gadolinium indate in R-3c
functional: GGA-PBEsol
formation energy from the elements: -2.5 eV per atom

GeTaSi2C3Sn in Cm
functional: r²SCAN
formation energy from the elements: 0.3 eV per atom

Ba2RuAlO6 in Fm-3m
functional: LDA
remark: not the ground state; doubtful: it includes the strain energy of another functional's geometry
formation energy from the elements: -2.8 eV per atom

KHfF5 in Immm
functional: r²SCAN
remark: doubtful: two programs disagree under PBEsol
formation energy from the elements: -3.8 eV per atom